We ran HSE06-D3(BJ)//r²SCAN+rVV10 on the reaction PH3(g) → PH2* + H* (dissociative adsorption; PH2 goes to the Ga atom and H to the As atom) at two bonded surface atoms (bare Ga and bare As) on clean GaAs(110), strained by −1.5% in its plane (1.31 nm² cell) (remark: not checked against measurements) and found that its precursor-state adsorption energy before reaction (negative = bound) is -0.95 eV and its energy of the product relative to the separated reactants is -0.66 eV.
We ran r²SCAN+rVV10 on the etch step (*O)SiF3 + H(g) → *OH + SiF3(g) (H• breaking the last Si-O back bond, from the O side; once the site has reacted with 1 HF) on a-SiO₂ with F at an areal density of 4.1 × 10¹⁴ cm⁻² (at a site with one Si that starts bonded to F at 1.56, F at 1.57, F at 1.57 and O at 1.61 Å, whose 1.61 Å bond breaks, 1.45 nm² cell) (remark: not checked against measurements; one patch of a glass that a learned potential made; one site of one small amorphous model; the surface is metastable, as it has a lower form) and found that its adsorption energy of the pre-reaction complex (negative if exothermic) is -0.05 eV and its energy of reaction for infinitely separated reactants and products is 0.76 eV.
When the reaction O-In(acac)2* + H2O → O-In(OH)(acac)* + Hacac (co-reactant's ligand exchange; following O-H* + In(acac)3 → O-In(acac)2* + Hacac; the grafted In is bonded to one O and two OH of the surface) on hydroxylated beta-Ga₂O₃ (010) surface with 5.8 terminal and 5.8 bridging OH groups per square nanometre (1.37 nm² cell) is calculated with rev-vdW-DF2//r²SCAN+rVV10 (remark: not checked against measurements; the reference surface relaxed to a lower form), the precursor-state adsorption energy before reaction (negative = bound) is -0.96 eV, the E_rxn (separated products vs. separated reactants) is 0.42 eV, the energy of the separated products relative to the separated reactants, at the best site found is -0.08 eV, the energy of reaction from isolated reactants to adsorbed products, before any product desorbs is 0.39 eV and the desorption energy of the gas-phase product is 0.03 eV.
When the ligand transfer F* + BCl3 → Cl* + BFCl2, which hands Cl to a top Sc atom (originally bonded to 6 F) on ScF₃ (100) facet at its site of sixfold coordination (1.62 nm² cell) is calculated with r²SCAN+rVV10 (remark: not checked against measurements), the adsorption energy of the unreacted molecule (negative = exothermic) is -1.26 eV, the reaction energy at infinite separation of both reactants and products is -0.56 eV, the energy of reaction from the isolated reactants to the adsorbed products, without desorption is -1.94 eV and the desorption energy of the volatile product is 1.37 eV.
We ran RPBE//r²SCAN+rVV10 on the reaction SbH3(g) → SbH2* + H* (dissociative adsorption; SbH2 goes to the Sn atom and H to the Ge atom) at the two atoms of one dimer (bare Ge and bare Sn) on otherwise H-covered Ge(001)-2×1 (2.56 nm² cell) (remark: not checked against measurements) and found that its precursor-state adsorption energy before reaction (negative = bound) is -0.20 eV and its energy of reaction from isolated reactants to product, at the best site identified is -1.18 eV.
We ran rev-vdW-DF2//r²SCAN+rVV10 on the etch step (*Ge)GeH(OH)2 + HF(g) → *GeH + GeHF(OH)2(g) (HF breaking the last Ge-Ge back bond) on H-covered Ge(111) with one adatom bound to each topmost Ge (1.25 nm² cell) (remark: not checked against measurements) and found that its adsorption energy of the pre-reaction complex (negative if exothermic) is -0.51 eV, its energy of reaction for infinitely separated reactants and products is -0.01 eV, its ΔE_rxn from isolated reactants to adsorbed products (before desorption) is -0.20 eV and its desorption energy E_des of the volatile product is 0.19 eV.
We ran HSE06-D3(BJ)//r²SCAN+rVV10 on the etch step (*Ge)(*Si)(*SiH)GeH + H2O(g) → (*Ge)(*Si)GeH(OH) + *SiH2 (H2O breaking the Ge-Si dimer bond) on Si₀.₅Ge₀.₅(100)-(2×1):H (one H per dimer atom) (at the Ge that starts bonded to H at 1.54, Si at 2.40, Si at 2.46 and Ge at 2.44 Å, whose 2.46 Å bond breaks, 1.22 nm² cell) (remark: not checked against measurements; one random arrangement of the alloy) and found that its adsorption energy of the pre-reaction complex (negative if exothermic) is -0.23 eV and its E(product) − E(separated reactants) is 0.02 eV.
We ran RPBE//r²SCAN+rVV10 on the reaction O-H* + Ta(NMe2)5 → O-Ta(NMe2)4* + HNMe2 (first ligand exchange) on hydroxylated monoclinic-phase ZrO₂(-111) at 4.5 bridging OH per nm² (1.33 nm² cell) (remark: not checked against measurements; includes a rearrangement of the surface) and found that its energy of adsorption of the unreacted species (exothermic taken as negative) is 0.82 eV.
When the reaction O-H* + Sn(OMe)4 → O-Sn(OMe)3* + MeOH (first ligand exchange) on hydroxylated In₂O₃ (bixbyite) (111), 3.4 bridging OH/nm^2 (1.78 nm² cell) is calculated with ωB97M-V//r²SCAN+rVV10 (remark: not checked against measurements), the precursor-state adsorption energy before reaction (negative = bound) is -3.60 eV, the E_rxn (separated products vs. separated reactants) is -1.78 eV, the energy of the separated products relative to the separated reactants, at the best site found is -1.86 eV, the energy of reaction from isolated reactants to adsorbed products, before any product desorbs is -2.55 eV and the desorption energy of the gas-phase product is 0.77 eV.
We ran rev-vdW-DF2//r²SCAN+rVV10 on the reaction CH3(g) + H* → CH4(g) (abstraction by a radical) at a surface Si atom on H/Si(001)-(2×1) surface (2.36 nm² cell) (remark: not checked against measurements) and found that its energy of adsorption of the unreacted species (exothermic taken as negative) is -0.14 eV, its energy of reaction ΔE_r (reactants and products both separated) is -1.30 eV, its E(adsorbed products before desorption) − E(separated reactants) is -1.44 eV and its E_des of the gas-phase product is 0.14 eV.
When the reaction NH3(g) + CH3* → NH2* + CH4(g) (exchange with a surface group; the molecule's H atom bonds to the surface group's C atom, and the rest of the molecule stays on the surface) at a surface Ga atom on (0001)-oriented GaN with +3.0% in-plane lattice strain and an otherwise H-covered surface (H on three top atoms in four, a neighbouring Ga bears H, 1.11 nm² cell) is calculated with ωB97M-V//r²SCAN+rVV10 (remark: not checked against measurements), the precursor-state adsorption energy before reaction (negative = bound) is -1.93 eV, the E_rxn (separated products vs. separated reactants) is -0.52 eV, the energy of reaction from isolated reactants to adsorbed products, before any product desorbs is -0.67 eV and the desorption energy of the gas-phase product is 0.15 eV.
We ran HSE06-D3(BJ)//r²SCAN+rVV10 with a ωB97M-V cluster correction on the etch step (*N)2(*NH)SiH + HF(g) → (*N)2(*NH)SiF + H2(g) (HF replacing H) on Si-H/NH-terminated β-Si₃N₄(0001) at 6.0 and 6.0 nm⁻² respectively (1.50 nm² cell) (remark: not checked against measurements) and found that its adsorption energy of the pre-reaction complex (negative if exothermic) is -0.46 eV, its energy of reaction for infinitely separated reactants and products is -1.52 eV, its ΔE_rxn from isolated reactants to adsorbed products (before desorption) is -1.60 eV and its desorption energy E_des of the volatile product is 0.08 eV.
We ran r²SCAN+rVV10 on the ligand transfer F* + TiCl4 → Cl* + TiFCl3, which hands Cl to a top Sn atom (originally bonded to 5 O and 1 F) on surface-fluorinated rutile-type SnO₂(110) with an areal F density of 9.3 nm⁻² (1.29 nm² cell) (remark: not checked against measurements; sensitive to the slab's thickness) and found that its adsorption energy of the unreacted molecule (negative = exothermic) is -0.50 eV, its reaction energy at infinite separation of both reactants and products is -0.44 eV, its energy of reaction from the isolated reactants to the adsorbed products, without desorption is -0.95 eV and its desorption energy of the volatile product is 0.51 eV.
When the etch step CHF3(g) → CF2 (on 1 C and 1 Si) + F (on 1 Si) + H (on 1 C) (CHF3 breaking its C-F bond) on bare 4H-SiC(11-20) (1.07 nm² cell) is calculated with ωB97M-V//r²SCAN+rVV10 (remark: not checked against measurements), the adsorption energy of the unreacted molecule (negative = exothermic) is -0.50 eV and the E(product) − E(separated reactants) is -3.19 eV.
When the reaction SiMe3(NMe2) → SiMe3* + NMe2* (dissociative adsorption) on clean titanium (0001) surface (1.19 nm² cell) is calculated with rev-vdW-DF2//r²SCAN+rVV10 (remark: not checked against measurements; its electronic state is in doubt; may bind too weakly, as it quenches the slab's magnetism in r2SCAN+rVV10; r2SCAN+rVV10's magnetism here may be an artefact), the precursor-state adsorption energy before reaction (negative = bound) is -1.07 eV.
We ran RPBE//r²SCAN+rVV10 on the etch step PF3(g) → F (on 1 Ti) + PF2 (on 1 O and 1 Ti) (PF3 breaking its P-F bond) on tetragonal SrTiO₃(001) (clean, TiO₂-terminated) (1.21 nm² cell) (remark: not checked against measurements) and found that its adsorption energy of the unreacted molecule (negative = exothermic) is 0.28 eV and its E(product) − E(separated reactants) is -1.06 eV.
We ran RPBE//r²SCAN+rVV10 on the reaction OH* + H2S → SH* + H2O (surface group's replacement) on a-InGaZnO₄ at a surface coverage of 6.9 OH/nm² (1.16 nm² cell) (remark: not checked against measurements; one patch of a glass that a learned potential made) and found that its energy of adsorption of the unreacted species (exothermic taken as negative) is 0.24 eV and its E(separated products) − E(separated reactants) at the best site found is -0.44 eV.
We ran RPBE//r²SCAN+rVV10 on the etch step (*NH)(*O)SiF2 + HCl(g) → (*O)SiClF2···*NH2 (HCl adding across the Si-N back bond; once the site has reacted with 1 HF) on a-Si₂N₂O (1.7 NH₂ nm⁻², 3.4 OH nm⁻², 3.4 NH nm⁻²) (at the Si that starts bonded to F at 1.58, F at 1.60, O at 1.62 and N at 1.68 Å, 1.18 nm² cell) (remark: not checked against measurements; a proton is already shared or passed in the adsorbed state; one patch of a glass that a learned potential made; one site of one small amorphous model; the surface is metastable, as it has a lower form) and found that its adsorption energy of the pre-reaction complex (negative if exothermic) is -0.41 eV.
We ran ωB97M-V//r²SCAN+rVV10 on the reaction Ti(OiPr)4 → Ti(OiPr)3* + OiPr* (dissociative adsorption) on adsorbate-free anatase TiO₂(101) (1.16 nm² cell) (remark: not checked against measurements) and found that its precursor-state adsorption energy before reaction (negative = bound) is -2.72 eV, its energy of the product relative to the separated reactants is -2.88 eV and its energy of reaction from isolated reactants to product, at the best site identified is -3.22 eV.
When the reaction SiH3(g) + H* → SiH4(g) (abstraction by a radical) at a surface C atom on H-covered diamond(110) (1.07 nm² cell) is calculated with HSE06-D3(BJ)//r²SCAN+rVV10 with a CCSD(T) cluster correction (remark: not checked against measurements), the precursor-state adsorption energy before reaction (negative = bound) is -0.26 eV, the E_rxn (separated products vs. separated reactants) is 0.31 eV, the energy of reaction from isolated reactants to adsorbed products, before any product desorbs is 0.03 eV and the desorption energy of the gas-phase product is 0.29 eV.
When the reaction NH2N(CH3)2(g) → NH2* + N(CH3)2* (dissociative adsorption; NH2 goes to the N atom and N(CH3)2 to the Al atom) at two top atoms that face each other across a trough (bare Al and bare N) on pristine AlN(10-10) (1.23 nm² cell) is calculated with HSE06-D3(BJ)//r²SCAN+rVV10 (remark: not checked against measurements), the energy of adsorption of the unreacted species (exothermic taken as negative) is -2.82 eV and the energy of reaction from isolated reactants to product is -1.17 eV.
When the reaction O-H* + TiI4 → O-TiI3* + HI (first ligand exchange) on hydroxylated α-Al₂O₃(0001) with 15.3 bridging OH per nm² (1.37 nm² cell) is calculated with r²SCAN+rVV10 (remark: not checked against measurements), the energy of adsorption of the unreacted species (exothermic taken as negative) is -1.62 eV, the energy of reaction ΔE_r (reactants and products both separated) is -0.81 eV, the E(separated products) − E(separated reactants) at the best site found is -1.47 eV, the E(adsorbed products before desorption) − E(separated reactants) is -1.29 eV and the E_des of the gas-phase product is 0.47 eV.
We ran r²SCAN+rVV10 on the reaction Ga(C2H5)3(g) → Ga(C2H5)2* + C2H5* (dissociative adsorption; Ga(C2H5)2 goes to the Sb atom and C2H5 to the Ga atom) at two bonded surface atoms (bare Ga and bare Sb) on clean (110) surface of GaSb (1.58 nm² cell) (remark: not checked against measurements) and found that its precursor-state adsorption energy before reaction (negative = bound) is -1.17 eV and its energy of the product relative to the separated reactants is -1.44 eV.
We ran rev-vdW-DF2//r²SCAN+rVV10 on the reaction NH3(g) + CH3* → NH2* + CH4(g) (exchange with a surface group; the molecule's H atom bonds to the surface group's C atom, and the rest of the molecule stays on the surface) at a surface Ga atom on GaN(10-10), otherwise clean, with a single Sc in the closest top site of the same kind not bonded to the site (a neighbouring N bears H, 1.32 nm² cell) (remark: not checked against measurements) and found that its precursor-state adsorption energy before reaction (negative = bound) is -1.46 eV, its E_rxn (separated products vs. separated reactants) is -1.10 eV, its energy of reaction from isolated reactants to adsorbed products, before any product desorbs is -1.40 eV and its desorption energy of the gas-phase product is 0.30 eV.